RPBE run on Mg_4/O-TiN(111) (full O layer on the next N sites), most stable structure located, not reacted with the substrate (remark: the same calculation in r2SCAN+rVV10 missed its lab check; an idealized termination) finished: binding energy per atom against isolated adatoms (positive if bound) = -0.35 eV, energy to detach one atom as an isolated adatom = -0.76 eV, energy per atom relative to the bulk metal = -0.36 eV, binding energy per atom against free atoms (positive if bound) = 1.69 eV, energy to split into adsorbed clusters of 2 and 2 atoms = -0.50 eV
DFT-PBEsol run on a 6-atom Fe cluster on Si(111), with one CH3 on each top Si atom, lowest form found, unreacted with the surface (remark: the same calculation in r2SCAN+rVV10 missed its lab check; may include a change of the surface itself; an atom lies within the surface; the lowest form lies wholly beneath the top layer; rests on an intact structure that is metastable against reacting with the surface; its magnetic state differs between methods) finished: binding energy per atom against isolated adatoms (positive if bound) = 0.79 eV, energy to detach one atom as an isolated adatom = 1.48 eV, energy per atom relative to the bulk metal = 0.52 eV, binding energy per atom against free atoms (positive if bound) = 5.13 eV, energy to split into adsorbed clusters of 4 and 2 atoms = 2.46 eV, energy to split into adsorbed clusters of 3 and 3 atoms = 2.87 eV
HSE06+D3(BJ)//r²SCAN+rVV10 run on In_2 cluster on monolayer MoSe2, most stable structure located, not reacted with the substrate (remark: the same calculation in r2SCAN+rVV10 missed its lab check) finished: binding energy per atom against isolated adatoms (positive if bound) = 0.03 eV, energy to detach one atom as an isolated adatom = 0.06 eV, binding energy per atom against free atoms (positive if bound) = 1.55 eV